ωB97M-V/SMD//B3LYP-D4 run on the first transition state in the aqueous cleavage of the Ti-N bond of Ti(OH)3-NHTi(OH)3 (a cluster model of the oxidised surface of a nitride of Ti) by NH2OH (by its O), 3 further explicit waters, etchant at 1 mol/L, a path on which the metal first binds the new group; at this point: Ti-O forms and H transfer finished: Ti-N Wiberg bond order (bond to the leaving group) = 0.39, intrinsic atomic orbital charge on the central Ti = 1.36 e, intrinsic atomic orbital charge on the leaving N = -0.95 e, Ti-O Wiberg bond order (forming bond) = 0.12